1. Ru-site Ta at the [1-10] symmetric tilt Σ3 (111) grain boundary in CsCl-type RuAl, ground-state solute position, one solute per 0.62 nm² of boundary: DFT (r2SCAN) shortest Ta-Ru distance from the solute 2.39 Å, shortest Ta-Al distance from the solute 2.65 Å, Bader charge of the Ta solute 0.78 e, Hirshfeld magnetic moment of the Ta solute 0.00 μB, Voronoi volume of the Ta solute 14.5 Å³